Computed values

## ilmenite-type ZnGeO3 [R-3], substitutional Au on the Ge site (AuGe), site fraction 1/8
SOGGA results
remark: doubtful: it includes the strain energy of another functional's geometry
substitutional energy: 6.46 eV

## Au2Cu3Zn3 [Pmmm], substitutional Cd on the Cu site (CdCu) (next to 4 Au, 4 Cu and 4 Zn), site fraction 1/12
BEEF-vdW results
remark: doubtful: it includes the strain energy of another functional's geometry
substitutional energy: 0.25 eV

## Au2In2SnSb [P-4m2], substitutional Ge on the Sb site (GeSb), site fraction 1/4
hybrid DFT (HSE06) results
substitutional energy: 0.22 eV

## scheelite-type SrMoO4, substitutional Ba on the Sr site (BaSr), site fraction 1/8
r2SCAN+D3(BJ) results
substitutional energy: 0.28 eV

## wurtzite ZnO [P6_3mc], substitutional Pd on the Zn site (PdZn), site fraction 1/18
DFT (r2SCAN) results
substitutional energy: 4.49 eV

## Ti3IrPdIn3 [P-6], substitutional Mn on the Ti site (MnTi), site fraction 1/9
vdW-DF2 results
remark: doubtful: it includes the strain energy of another functional's geometry
substitutional energy: 0.93 eV

## Ta6VRu [I4/mmm], W substituting for V, 1 in 4
DFT-PBEsol results
substitutional energy: -0.22 eV

## LiSr3NbO6 [R-3c], substitutional Pt on the Li site (PtLi), site fraction 1/4
DFT (LDA) results
remark: doubtful: it includes the strain energy of another functional's geometry
substitutional energy: 4.72 eV

## Sc2NbSi2 [P4/mbm], substitutional Zr on the Sc site (ZrSc), site fraction 1/12
TM results
remark: doubtful: it includes the strain energy of another functional's geometry
substitutional energy: -0.55 eV

## ordered In0.5Ga0.5N [Pm], substitutional Pb on the In site (PbIn) (site 2 of 3), site fraction 1/6
PET-MAD-S 1.6 (machine-learned potential) results
substitutional energy: 1.88 eV

## HfGeO4 [I4_1/a], substitutional Ir on the Hf site (IrHf), site fraction 1/10
PET-OMat-S+D3(BJ) (machine-learned potential) results
substitutional energy: 11.55 eV

## Hf3Ge2 [P4/mbm], substitutional Au on the Hf site (AuHf) (6-fold site), site fraction 1/18
DFT-PBEsol results
substitutional energy: 2.40 eV

## TaW2SnS8, substitutional Cl on the S site (ClS) (next to 3 W) in a sheet, site fraction 1/32
DFT-PBEsol results
substitutional energy: 0.19 eV

## ordered HfSnS2.5Se1.5 [Pm], substitutional As on the S site (AsS) (site 2 of 5), site fraction 1/10
HSE06+D3(BJ) results
remark: doubtful: it includes the strain energy of another functional's geometry
substitutional energy: 3.19 eV

## BeGePAs [Cc], C substituting for P, 1 in 8
MS0 results
remark: doubtful: it includes the strain energy of another functional's geometry
substitutional energy: 2.88 eV

## Ta4W3Ir [Pmmm], Nb substituting for Ta (next to 2 Ir and 6 W), 1 in 16
r2SCAN-L results
remark: doubtful: it includes the strain energy of another functional's geometry
substitutional energy: 0.16 eV

## NaCr3O8 [C2/m], substitutional N on the O site (NO) (site 3 of 3), site fraction 1/24
r2SCAN+rVV10 results
substitutional energy: 4.16 eV

## Co2Al3Si [Fd-3m], substitutional Pd on the Co site (PdCo), site fraction 1/8
DFT (r2SCAN) results
substitutional energy: 0.44 eV

## Hf4Co7Ge6 [Im-3m], substitutional La on the Hf site (LaHf), site fraction 1/8
hybrid DFT (HSE06) results
substitutional energy: 1.21 eV

## PtPdTe2Se2 [P2_1/c], substitutional Cl on the Se site (ClSe), site fraction 1/8
r2SCAN+rVV10+SOC results
remark: doubtful: it includes the strain energy of another functional's geometry
substitutional energy: -0.44 eV

## Pt2Cu5Ge [Pbam], Pd substituting for Pt, 1 in 8
PET-OMAD-S (machine-learned potential) results
substitutional energy: 0.08 eV

## Sr2In [P31m], substitutional Mg on the In site (MgIn) (6-fold site), site fraction 1/9
vdW-DF2 results
remark: doubtful: it includes the strain energy of another functional's geometry
substitutional energy: 1.22 eV

## Sn4Si4C3Ge5 [P1], substitutional As on the Ge site (AsGe) (site 1 of 5), site fraction 1/10
hybrid DFT (HSE06) results
substitutional energy: -0.11 eV

## Ga7Te10 [R32], substitutional Al on the Ga site (AlGa) (site 1 of 3), site fraction 1/14
DFT (LDA) results
remark: doubtful: it includes the strain energy of another functional's geometry
substitutional energy: -0.12 eV